Computed values

Task: estimate the hybrid DFT (HSE06) result for Ag5Au2In5(SO4)12 in P-1.
Answer: calculated bandgap 2.4 eV

Task: estimate the DFT (r2SCAN) result for Sr2TeF2 in I4/mmm.
Answer: modulus of elasticity in shear 27 GPa and Young's modulus 68 GPa

Q: What does the study of adsorption in HSE06 (starting from r2SCAN's structures) give for the (001) facet of triclinic Pd8Zr33N30 in P-1?
A: The ΔE_H* (HSE06) is -0.26 eV, the HSE06 adsorption energy of OH is 1.20 eV and the HSE06 adsorption energy of H relative to that of OH is -1.45 eV.

Q: What does hybrid DFT (HSE06) give for tetragonal CdBeSi2N4 in I-4?
A: The net magnetic moment μ is 0.0 μB per atom.

Task: estimate the the study of a defect (r2SCAN+rVV10, against HSE06's band edges) result for a H interstitial defect (H_i) in rhombohedral Ca4Sn3Te7 in R-3m.
Answer: formation energy of the defect with the Fermi level at mid-gap, under growth conditions that favour it 1.59 eV

Task: estimate the DFT (r2SCAN) result for orthorhombic MnV2S3 in Immm.
Answer: formation energy from the elements -1.2 eV atom⁻¹

Task: estimate the r2SCAN+rVV10 result for ZnSb2O4 in P42/mbc.
Answer: formation energy from the elements -1.5 eV atom⁻¹

Q: What does the study of a defect (r2SCAN, against HSE06's band edges) give for a H interstitial defect (H_i) in rhombohedral CdZnTe2 in R3m?
A: The formation energy of the defect with the Fermi level at mid-gap, under growth conditions that favour it is 1.90 eV.